Simulation summary

| Formula | Space group | System | Method | Remark | Effective mass of electrons [m₀] |
|---|---|---|---|---|---|
| Hf2ZrS4Se2 | Cm | - | r²SCAN+rVV10 | doubtful | 0.58 |
| Sb6Se4S2Te3 | P-1 | - | DFT-r2SCAN | - | 0.16 |
| CaV2O6 (calcium metavanadate) | C2/c | - | BEEF-vdW | - | 2.65 |
| Cs2HfCl5I | I4mm | - | DFT-r2SCAN | doubtful | 1.87 |
| ZrSSe | P2/m | freestanding sheet, 1 monolayer | vdW-DF | - | 0.41 |
| RaCd2P2 | P-3m1 | - | DFT-r2SCAN | - | 0.10 |
| HfPt2S2Se4 | C2/m | freestanding sheet, 2-layer | GLLB-SC | - | 0.76 |
| InAlSe3 | R3m | - | LDA+SOC | - | 0.11 |
| ordered Sr0.25Ca0.75ZrO3 | Pm | - | DFT-r2SCAN | - | 0.82 |
| Sb8Se5STe6 | Cm | - | rev-vdW-DF2 | doubtful: the gap is so narrow that the bands may be inverted | 0.13 |
| GaAl2Te3 | C2/m | - | rVV10 | - | 0.18 |
| Pb4SnSeTe4 | R-3m | - | DFT (LDA) | doubtful | 0.12 |
| Ag2InBS4 | I-4 | - | DFT-r2SCAN | - | 0.20 |
| CsLiTlBi | R3m | - | DFT-r2SCAN | - | 0.28 |
| AlAsSiS | P3m1 | sheet, 3 layers | rVV10 | - | 0.79 |
| ordered CaLi4As1.5P0.5 | Pm | - | LMBJ | doubtful | 0.49 |
| LaCrCl2F4 | I4/mmm | - | DFT-r2SCAN | doubtful | 0.99 |
| HfFe2Ge | Fm-3m | - | DFT-r2SCAN | doubtful | 1.33 |
| Al3B3N3SbP2 | P31m | - | vdW-DF3-opt2 | - | 0.28 |
| CuNbO3 | P-1 | - | DFT-HSE06 | - | 1.41 |
| Zr3Mn3Ir3Si2Ge | Imm2 | - | DFT-r2SCAN | doubtful | 1.94 |
| Ca2PtO4 | Pbam | - | r²SCAN+rVV10 | - | 0.97 |
| Sb2S3 (diantimony trisulfide) | P21/m | freestanding sheet, 1 monolayer | DFT (LDA) | - | 0.15 |
| Be4Si3CN8 | C2 | - | DFT-PBEsol | - | 0.38 |
| Pb3SSeTe | C2/m | - | r²SCAN+rVV10 | doubtful | 0.16 |
| CsKMg2As2 | P4mm | - | mBJ | - | 0.25 |
| Ac4Cu4O4SeS3 | I4mm | - | DFT-PBEsol | - | 0.45 |
| SrPb2O2Cl2 | C2/m | sheet, 3 layers | DFT (LDA) | - | 0.53 |
| ordered Ga0.2Al0.8N | I-4 | - | DFT-r2SCAN | doubtful | 0.38 |
| Pb5CdS6 | P-3m1 | - | DFT-HSE06 | doubtful | 0.26 |
| ordered Cd0.5Zn0.5Si0.5Ge0.5As2 | I-4 | - | DFT-HSE06 | - | 0.07 |
| AlPSiS | P3m1 | sheet, 1 layer | rVV10 | - | 0.42 |